Computed values

Formula, System, Method, Remark, Ionization potential [eV]
tin sulfide (SnS2), "sheet, biaxial in-plane strain ε = +1.2%", r2SCAN, -, 7.21
Ge2Bi2S5, "sheet, lattice fixed to that of Ge2Bi2Se5", TASK, -, 6.01
ThNI, sheet, PBEsol+SOC, -, 5.70
zinc iodide (ZnI2), sheet, HSE06, -, 6.77
tin indium bismuth telluride (SnInBiTe4), "sheet, uniaxial ε = +2% along the shortest lattice translation", HSEsol, doubtful, 5.06
Sn2GeSe6, sheet, PBEsol+D3(BJ), -, 5.70
WSeTe, sheet, LDA, -, 4.78
ordered W0.5Mo0.5O3, "sheet, biaxial in-plane strain ε = +1.6%", HSE06, doubtful, 9.37
tin zinc selenide (SnZnSe2), "sheet, biaxial in-plane strain ε = +2.4%", PBEsol+D3(BJ), doubtful, 5.27
Sb2S3, sheet, TPSS, -, 5.54
GeBiSbS4, sheet, SCAN+rVV10, doubtful, 6.24
C3NH5Br, sheet, r2SCAN, -, 6.93